Task: estimate the r2SCAN result for Li$_{5}$InB$_{3}$ (C2/m, No. 12).
Answer: net magnetization 0.00 μB per atom